{"compound": "SrFe2Ga5", "space_group": "Immm", "method": "DFT-PBEsol", "net magnetic moment μ [μB/atom]": 0.27}
{"compound": "HfZr3Co4", "space_group": "Pmmm", "method": "SCAN", "remark": "doubtful: it includes the strain energy of another functional's geometry", "ΔHf [eV per atom]": -0.45}
{"compound": "Bi2Sc2O", "space_group": "P4/mmm", "system": "at 8 GPa", "method": "DFT-PBEsol", "cell parameter a [Å]": 4.988, "c-axis length [Å]": 3.962, "crystallographic density Dx [g/cm³]": 8.825, "average nearest-neighbor distance [Å]": 2.427, "⟨dNN⟩ (Bi site, 2-fold coordination) [Å]": 2.494}
{"compound": "Ba2Mg6Si2Ge", "space_group": "Cm", "method": "PET-OMat-S (machine-learned potential)", "polycrystalline shear modulus in the Voigt-Reuss-Hill approximation [GPa]": 29.78, "aggregate Young's modulus Y (VRH) [GPa]": 71.51, "highest zone-center phonon frequency of the computed cell [cm^-1]": 302.7, "energy difference ΔE with respect to the Amm2 ordered configuration [meV atom⁻¹]": 0.058, "Hill-averaged Poisson ratio": 0.201, "polycrystalline longitudinal sound velocity [km s⁻¹]": 5.017}